First-principles data

| Formula | Case | Method | Remark | Electron affinity [eV] |
|---|---|---|---|---|
| Sb$_{2}$S$_{3}$ (antimony(III) sulfide) | free-standing 2D crystal, both in-plane lattice constants changed by +1.6% | revPBE+D3(BJ) | - | 4.52 |
| ordered In$_{0.5}$Ga$_{0.5}$Se | free-standing 2D crystal | PBE0@PBE | doubtful | 3.63 |
| SnSSe | free-standing 2D crystal | PBE | doubtful | 5.80 |
| PbSrPI | free-standing 2D crystal | PBEsol+D3 | doubtful | 4.78 |
| ordered AlSe$_{0.5}$S$_{0.5}$ | free-standing 2D crystal, both in-plane lattice constants changed by +3% | PBEsol | - | 4.11 |
| ordered W$_{0.5}$Mo$_{0.5}$Te$_{2}$ | free-standing 2D crystal | PBEsol | - | 3.76 |
| WSeTe | sheet | HSE06 | doubtful | 3.10 |
| Ni$_{2}$CdBr$_{6}$ | free-standing 2D crystal | LDA | - | 5.41 |
| ordered Mg$_{0.5}$Cd$_{0.5}$Cl$_{2}$ | free-standing 2D crystal, +4% in-plane uniaxial strain perpendicular to the shortest lattice vector, other dimensions fixed | PBEsol | - | 3.74 |
| VS$_{2}$ (vanadium disulfide) | free-standing 2D crystal | HSEsol | - | 5.48 |
| MgI$_{2}$ (magnesium iodide) | free-standing 2D crystal | r2SCAN | - | 2.50 |
| WS$_{2}$ (tungsten disulphide) | free-standing 2D crystal | rev-vdW-DF2 | - | 4.01 |
| HfSTe | sheet, +0.75% biaxial strain in its plane | r2SCAN | doubtful | 5.25 |
| PtSSe | free-standing 2D crystal, both in-plane lattice constants changed by +1.5% | BLYP | - | 4.26 |
| MnI$_{2}$ (manganese diiodide) | free-standing 2D crystal, uniaxially strained by +2% along a shortest lattice vector | PBE | - | 4.06 |
| TiS$_{2}$ (titanium(IV) sulfide) | free-standing 2D crystal | PBE | - | 5.71 |